We ran DFT-r2SCAN on Sn2SiN4 (space group P21/m) (remark: doubtful: two programs disagree under PBEsol) and found that its heat of formation is -0.20 eV/atom.

When InCuSi2O6 (space group R32) is calculated with SevenNet-0 (machine-learned potential), the heat of formation is -1.76 eV/atom.